| Compound | Space group | Functional | Result |
|---|---|---|---|
| Lu<sub>8</sub>C<sub>3</sub>N | R-3m | PET-MAD-S 1.6 (machine-learned potential) | shear modulus (Hill average) 39.28 GPa; Young's modulus (Hill average) 96.76 GPa; elastic constant C11 153.3 GPa; elastic constant C12 45.39 GPa; elastic constant C13 19.47 GPa; elastic constant C33 91.14 GPa |
| Sc<sub>2</sub>Zr<sub>6</sub>SO | Fm-3m | MACE-MPA-0 (machine-learned potential) | shear modulus (Hill average) 45.99 GPa; Young's modulus (Hill average) 120.7 GPa; highest zone-centre vibration of the computed cell 457.2 cm⁻¹; energy of mixing from ScZr3O and ScZr3S in the Pm-3m structure -13.00 meV/atom; Poisson's ratio (Hill average) 0.312; longitudinal speed of sound in a polycrystal 5.571 km/s |
| Cu<sub>2</sub>CdSiSe<sub>2</sub>Te<sub>2</sub> | Fmm2 | MACE-MPA-0 (machine-learned potential) | shear modulus (Hill average) 18.72 GPa; Young's modulus (Hill average) 49.87 GPa; Poisson's ratio (Hill average) 0.332 |
| LaYNi<sub>4</sub>Sn<sub>2</sub> | P-6m2 | PET-OMat-S (machine-learned potential) | shear modulus (Hill average) 39.54 GPa; Young's modulus (Hill average) 103.3 GPa; elastic constant C11 167.7 GPa; elastic constant C12 85.47 GPa; elastic constant C13 58.25 GPa; elastic constant C33 101.6 GPa |
| Mg<sub>2</sub>Rh<sub>2</sub>Zn | P4/mbm | PET-OMat-S (machine-learned potential) | shear modulus (Hill average) 41.99 GPa; Young's modulus (Hill average) 110.2 GPa; elastic constant C11 160.2 GPa; elastic constant C12 101.3 GPa; elastic constant C13 67.04 GPa; elastic constant C33 116.6 GPa |
| Mg<sub>6</sub>Bi<sub>2</sub>N | Fm-3m | PET-MAD-S 1.6 (machine-learned potential) | shear modulus (Hill average) 21.52 GPa; Young's modulus (Hill average) 56.67 GPa; elastic constant C11 80.34 GPa; elastic constant C12 37.03 GPa; elastic constant C44 21.44 GPa; Poisson's ratio (Hill average) 0.317 |
| Pd<sub>2</sub>NiTe<sub>6</sub> | P-31m | DFT-PBEsol | shear modulus (Hill average) 29.48 GPa; Young's modulus (Hill average) 76.85 GPa; elastic constant C11 127.3 GPa; elastic constant C12 54.19 GPa; elastic constant C13 41.38 GPa; elastic constant C33 79.14 GPa |
| MgCdSc<sub>3</sub>Ag | I4/mmm | MACE-MPA-0 (machine-learned potential) | shear modulus (Hill average) 30.60 GPa; Young's modulus (Hill average) 78.33 GPa; highest zone-centre vibration of the computed cell 229.3 cm⁻¹; energy of mixing from Mg2Sc3Ag and Cd2Sc3Ag in the P4/mmm structure -4.496 meV/atom; Poisson's ratio (Hill average) 0.280; longitudinal speed of sound in a polycrystal 4.557 km/s |
| NbMoCo<sub>4</sub> | P-3m1 | SevenNet-0 (machine-learned potential) | shear modulus (Hill average) 40.40 GPa; Young's modulus (Hill average) 114.1 GPa; elastic constant C11 285.2 GPa; elastic constant C12 178.2 GPa; elastic constant C13 181.9 GPa; elastic constant C33 292.0 GPa |
| ordered Cs<sub>0.5</sub>Rb<sub>0.5</sub>SrSb | P4mm | PET-OMAD-S (machine-learned potential) | shear modulus (Hill average) 6.44 GPa; Young's modulus (Hill average) 17.02 GPa; energy of mixing from RbSrSb and CsSrSb in the P4/nmm structure 1.014 meV/atom; Poisson's ratio (Hill average) 0.322; longitudinal speed of sound in a polycrystal 2.505 km/s; transverse speed of sound in a polycrystal 1.285 km/s |
| TaIrGe | F-43m | PET-MAD-S 1.6 (machine-learned potential) | shear modulus (Hill average) 78.87 GPa; Young's modulus (Hill average) 207.8 GPa; elastic constant C11 263.9 GPa; elastic constant C12 151.9 GPa; elastic constant C44 99.21 GPa; Poisson's ratio (Hill average) 0.317 |
| ZrTi5NbBi | Amm2 | PET-OMat-S (machine-learned potential) | shear modulus (Hill average) 32.29 GPa; Young's modulus (Hill average) 87.61 GPa; highest zone-centre vibration of the computed cell 245.2 cm⁻¹; Poisson's ratio (Hill average) 0.356; longitudinal speed of sound in a polycrystal 4.572 km/s; transverse speed of sound in a polycrystal 2.160 km/s |
| W<sub>5</sub>Ag<sub>3</sub> | Immm | PET-OMat-S (machine-learned potential) | shear modulus (Hill average) 58.69 GPa; Young's modulus (Hill average) 160.6 GPa; Poisson's ratio (Hill average) 0.368; longitudinal speed of sound in a polycrystal 4.247 km/s; transverse speed of sound in a polycrystal 1.940 km/s; elastic Debye temperature 255.5 K |
| HfPd<sub>4</sub>Al<sub>3</sub> | R-3m | PET-OMAD-S (machine-learned potential) | shear modulus (Hill average) 44.62 GPa; Young's modulus (Hill average) 122.2 GPa; elastic constant C11 231.4 GPa; elastic constant C12 116.1 GPa; elastic constant C13 127.5 GPa; elastic constant C33 199.0 GPa |
| Ba<sub>2</sub>Bi<sub>2</sub>O<sub>2</sub>Te<sub>3</sub> | C2/m | SevenNet-0 (machine-learned potential) | shear modulus (Hill average) 12.07 GPa; Young's modulus (Hill average) 31.29 GPa; Poisson's ratio (Hill average) 0.296; longitudinal speed of sound in a polycrystal 2.532 km/s; transverse speed of sound in a polycrystal 1.362 km/s; elastic Debye temperature 143.5 K |
| ordered Sc<sub>4</sub>FeIn<sub>1.5</sub>Ga<sub>1.5</sub> | I4/mmm | PET-OMat-S (machine-learned potential) | shear modulus (Hill average) 42.50 GPa; Young's modulus (Hill average) 108.2 GPa; highest zone-centre vibration of the computed cell 309.4 cm⁻¹; energy of mixing from Sc4FeGa3 and Sc4FeIn3 in the P4/mmm structure 20.23 meV/atom; Poisson's ratio (Hill average) 0.272; longitudinal speed of sound in a polycrystal 4.974 km/s |